DFT results

Task: estimate the rev-vdW-DF2 result for the dissociation step *Rh(CH₂CHCH₂)₂ → *Rh(CH₂CHCH₂) + *CH₂CHCH₂ on the (110) facet of RhAl terminated by both Al and Rh.
Answer: Rh-C distance in the transition state (breaking bond) 3.97 Å, magnitude of the transition state's imaginary frequency (rigid slab) 23 cm-1, net Bader charge on the adsorbate in the transition state -1.46 e and zero-point correction to the forward barrier -0.01 eV

Task: estimate the HSE06 on r²SCAN geometries result for an O atom (bonded to 1 In and 3 Zn; 3.29 Å from the defect) at an O vacancy (charge 0; the missing O was bonded to 4 Zn; nearest metals Zn at 1.5 Å, Zn at 1.8 Å, Zn at 2.0 Å, Zn at 2.4 Å and Zn at 3.2 Å) in amorphous In-Zn oxide (In:Zn = 1:5) (remark: such values missed their lab check; a learned potential made the glass).
Answer: quadrupole coupling C_Q of ¹⁷O -3.01 MHz

Task: estimate the ωB97M-V without VV10//ωB97X-D3(BJ) result for gaseous GaF3(PMe3) (name: trifluoro(trimethylphosphine)gallium) (remark: not checked against measurements).
Answer: mean static electronic polarizability 13.1 Å³

Q: What does r²SCAN+rVV10 give for V in Im-3m (remark: has imaginary modes)?
A: The change in relaxed volume from rev-vdW-DF2's is -0.1 %.